{"formula": "orthorhombic RbCu₂Br₃", "sg": "Cmcm", "xc": "HSE06", "calculated band gap E_g [eV]": 3.40}
{"formula": "trigonal SrCaZn₄N₄", "sg": "P3̄m1", "xc": "r2SCAN", "theoretical density [g cm⁻³]": 5.77, "energy relative to competing phases [meV/atom]": 3, "cohesive energy [eV atom⁻¹]": 3.38}
{"formula": "rhombohedral CsBaLaWO₆", "sg": "R3", "xc": "r2SCAN", "enthalpy of formation [eV atom⁻¹]": -2.87}
{"formula": "rhombohedral ZnCr₂TeSe₃", "sg": "R3̄m", "xc": "r2SCAN", "net magnetization [Bohr magnetons per atom]": 0.86}